First-principles data

[r²SCAN on HSE06 geometries] h-BN (space group P63/mmc), Mg on B's site next to interstitial H, at the measured lattice, charge -1, spin 1/2, about Cs symmetry, nucleus: N with 2 B at 1.39 to 1.40 Å and 1 Mg at 1.95 Å, 3.97 Å from the atom with the most spin, mean of 2 alike (remark: this charge is never the stable one): ¹⁴N NQCC = -2.87 MHz, spin-up minus spin-down electron count in the atom's Voronoi cell = 0.002 electrons
[r²SCAN ΔSCF on r²SCAN+rVV10 geometries] diamond(100)-2×1, clean, symmetric-dimer model, surface C atom (bonded to 3 C, and to O of the adsorbate; 0.1 Å above the adsorbate-free surface's top heavy atom) beside intact adsorbed acetic acid, adsorbed at a surface density of 0.99 × 10¹⁴ per cm² (remark: a lower magnetic state wasn't used; at best metastable, as a reacted form is lower): EB(C 1s) (adsorbate-free surface E_vac = 0, calibrated to one experimental line) = 291.55 eV, C 1s BE shift from the substrate signal = 0.60 eV, C 1s core-level shift excluding final-state screening, relative to the same line of the substrate = 0.52 eV, final-state term of ΔEB(C 1s) relative to the substrate peak = 0.08 eV
[r²SCAN with semicore states] a-In–Ga–Zn–O with cation ratio In:Ga:Zn = 2:3:1, O atom (bonded to 1 In, 1 Ga and 2 Zn at 1.89 to 2.15 Å), pristine structure from quench run 8 (remark: such values missed their lab check; a learned potential made the glass): ¹⁷O C_Q = -2.57 MHz
[HSE06 on r²SCAN geometries] Sb₂Te₃, primary knock-on antimony atom, tetradymite-type (R-3m), 6-fold Te coordination of the PKA, 140 atoms, 0 K, r2SCAN+rVV10 lattice constants, PKA launched ~3° from the reversed direction of one bond, 3° from the nearest PKA→neighbour bond vector, polar angle 127° from c, passing 0.2 Å from the Te atom 3.2 Å along its path, one run with E_PKA = 22.6 eV (remark: not checked against measurements): stored energy of the relaxed damage = 2.67 eV
[PBEsol on HSE06 geometries] beta-Ga₂O₃, nearest-neighbor Hᵢ–Ti_Ga pair, charge +1, spin 1/2, on the Ga site with 6 O at a mean 2.00 Å, about C1 symmetry, nucleus: H with 1 O at 0.98 Å, part of the defect, 2.86 Å from the atom with the most spin: isotropic component of the ¹H hyperfine tensor = 0.13 MHz, ¹H anisotropic hyperfine constant b (A∥ = a + 2b) = 2.78 MHz, spin-up minus spin-down electron count in the atom's Voronoi cell = 0.002 electrons
[HSE06-D3(BJ)//r²SCAN+rVV10] hydroxylated α-Al₂O₃(0001) with 5.1 μ1-OH and 5.1 μ-OH per nm², etch step *Al + *OH + HBr(g) → *Al-Br + H2O(g) (HBr turning OH into H2O), in-plane cell area of 1.37 nm² (remark: other bonds change too; the saddle covers only a later part of the step): computed electronic band gap of the thin slab in the transition structure, with surface states included = 5.81 eV
[r²SCAN+rVV10] ClF3 adsorbed on bare GaN(10-10), coverage 1.01 per nm², reacted: split into Cl (on N) and 3 × F (on Ga), 3 Cl-F bonds opened: nonlocal dispersion component of E_ads = -0.25 eV
[transition-state theory on r²SCAN+rVV10] isolated Ag adatom at the A step of stepped Os(0001) (square microfacet) (remark: this method missed its lab check on barriers; only a scale, as the barrier is under 3 kT): on-terrace surface-diffusion hopping rate per path at 250 °C = 1.3e+11 s⁻¹, on-terrace surface-diffusion hopping rate per path at 400 °C = 2.1e+11 s⁻¹
[binary-encounter-Bethe (BEB) theory on G0W0 levels//ωB97X-D3(BJ)] gaseous TaF5(py), name: pentafluoro(pyridine)tantalum (remark: not checked against measurements): total EI cross section (100 eV) = 21.6 Å², total EI cross section (200 eV) = 18.8 Å², total EI cross section (500 eV) = 11.9 Å², total EI cross section (1000 eV) = 7.41 Å²
[ωB97M-V/SMD//B3LYP-D4] Si–O bond-breaking reaction of HF with the tin silicate cluster SiF₃-OSn(OH)₃ in water, 3 added explicit waters, c(etchant) = 1 mol/L, along the associative path (remark: this method missed its lab check; the metal has fewer neighbors than in many solids, so may react far more easily than its film; the metal may hold too few waters; forms with a further bridge, which can be much lower, were left out): activation free energy at 25 °C (largest rise from the reactants or any earlier minimum) = 27.7 kJ/mol, decadic logarithm of the Eyring–Polanyi rate per bond in s⁻¹ at 25 °C with etchant at 1 mol dm⁻³ = 7.9
[r²SCAN] ScAl (space group Pm3̄m, #221), Sn diffusion by exchange with a vacancy, substituting for Al, as a complex with a vacant Al site (remark: not checked against measurements; the whole cell distorts, so it may depend on the cell's size; an upper bound; activation energies built on it missed their lab check): 3D migration barrier = 2.72 eV, peak energy of the highest impurity–vacancy exchange step, measured from the most strongly bound impurity–vacancy pair = 2.50 eV
[HSE06 on r²SCAN geometries] Si (space group Fd3̄m, #227), substitutional Zn on the Si site at the interstitial-type Frank partial dislocation, Burgers vector 1/3⟨111⟩, line along ⟨110⟩, fault plane (111), core structure: 5/7 ring, with every atom fourfold, one defect per 15.4 Å of line (remark: the same calculation in r2SCAN missed its lab check): Eb to the dislocation (Eb > 0 attractive), EF − E_VBM = 0.19 eV = 2.48 eV, Eb to the dislocation (Eb > 0 attractive), EF − E_VBM = 0.8 eV = 1.76 eV
[r²SCAN ΔSCF on r²SCAN+rVV10 geometries] clean (1̄11) face of HfO₂ in the monoclinic phase, O atom (bonded to C, and to Hf of the surface) of intact adsorbed acetone, adsorbed at a surface density of 0.76 × 10¹⁴ per cm² (remark: not checked against measurements; a bond of the surface opens): core-level O 1s binding-energy shift (relative to O bonded to C in gaseous acetone) = -1.93 eV, initial-state part of the O 1s shift (relative to O bonded to C in gaseous acetone) = 0.01 eV, final-state (screening) part of the O 1s shift (relative to O bonded to C in gaseous acetone) = -1.94 eV
[r²SCAN] a-In–Ga–Zn–O with cation ratio In:Ga:Zn = 10:1:1, O atom (bonded to 2 In, 1 Ga and 1 Zn; 3.20 Å from the defect) at an O vacancy (charge +2; the missing O was bonded to 4 In; nearest metals In at 2.1 Å, In at 2.4 Å, In at 2.4 Å, In at 2.7 Å and In at 3.6 Å) (remark: not checked against measurements; a learned potential made the glass; without the cell's charged background, about 0.2 eV higher per unit of positive charge; with the core hole its sign may differ): initial-state contribution to the O 1s binding energy shift from the average over O atoms in the defect-free film = 0.79 eV, O 1s binding energy shift in the initial-state approximation, relative to the same atom without the defect = 0.35 eV
[r²SCAN] a-In–Ga–Zn–O with cation ratio In:Ga:Zn = 1:1:2, Zn atom (bonded to 4 O; 2.86 Å from the defect) at an O vacancy (charge +2; the missing O was bonded to 4 Zn; nearest metals Zn at 1.9 Å, Zn at 2.2 Å, Zn at 2.4 Å, Zn at 2.7 Å and Zn at 2.9 Å) (remark: such values missed their lab check; a learned potential made the glass): zinc-67 quadrupolar coupling C_Q = 21.1 MHz, η (EFG) = 0.87
[PBE0-D3(BJ) on r²SCAN+rVV10 geometries] amorphous ZrSiO₄ network, reaction Si-O + H2 → Si-H + H-O of one molecule with one Si-O bond, at one 1.61 Å bond chosen for a low-energy saddle point, where the Si under attack has 4 O neighbours and the leaving O has 1 Si and 1 Zr, its other bond lying at 126° to this one (remark: a learned potential made the glass): computed HOMO–LUMO gap at Γ of the initial molecule-free cell = 6.26 eV, computed Eg(Γ) of the cell in the reactant complex = 6.24 eV